CuNa2H3 (Cmce, No. 64), Sm substitutional on Na, Wyckoff site 8f, x = 0, y = 0.05, z = 0.15
functional: r2SCAN with HSE06 band edges
number of unpaired spins in the +2 charge state (4f electrons not counted): 0.00
number of unpaired spins in the +1 charge state (4f electrons not counted): 1
number of unpaired spins in the -1 charge state (4f electrons not counted): 1
number of unpaired spins in the -2 charge state (4f electrons not counted): 0.00

double perovskite TaNdSr2O6, Zr substitutional on Nd
functional: r2SCAN with HSE06 band edges
remark: further charges may be stable
number of unpaired spins in the +1 charge state (4f electrons not counted): 0.00
number of unpaired spins in the 0 charge state (4f electrons not counted): 1

Sc2TeO6 (P42/mnm), Nd on Sc's site
functional: r2SCAN with HSE06 band edges
number of unpaired spins in the +1 charge state (4f electrons not counted): 1
number of unpaired spins in the 0 charge state (4f electrons not counted): 0.00
number of unpaired spins in the -2 charge state (4f electrons not counted): 0.00

BiYO4 (P2/c, No. 13), Dy substitutional on Y
functional: r2SCAN with HSE06 band edges
number of unpaired spins in the +3 charge state (4f electrons not counted): 1
number of unpaired spins in the +2 charge state (4f electrons not counted): 0.00
number of unpaired spins in the 0 charge state (4f electrons not counted): 0.00

xenotime erbium(III) phosphate, Er-site vacancy
functional: r2SCAN with HSE06 band edges
number of unpaired spins in the -2 charge state (4f electrons not counted): 1
number of unpaired spins in the -3 charge state (4f electrons not counted): 0.00

GaLiK2F6 (Fm-3m, No. 225), Er substitutional on Li
functional: r2SCAN with HSE06 band edges
number of unpaired spins in the +2 charge state (4f electrons not counted): 0.00
number of unpaired spins in the +1 charge state (4f electrons not counted): 1
number of unpaired spins in the 0 charge state (4f electrons not counted): 0.00

natrotantite (Ta4Na2O11), Gd substitutional on Na
functional: r2SCAN with HSE06 band edges
remark: further charges may be stable
number of unpaired spins in the +2 charge state (4f electrons not counted): 0.00
number of unpaired spins in the +1 charge state (4f electrons not counted): 1

Mg3Rb4H10 (Cmce, No. 64), Er substitutional on Mg, Wyckoff site 8f, x = 0, y = 0.12, z = 0.84
functional: r2SCAN with HSE06 band edges
number of unpaired spins in the +1 charge state (4f electrons not counted): 0.00
number of unpaired spins in the 0 charge state (4f electrons not counted): 1
number of unpaired spins in the -1 charge state (4f electrons not counted): 2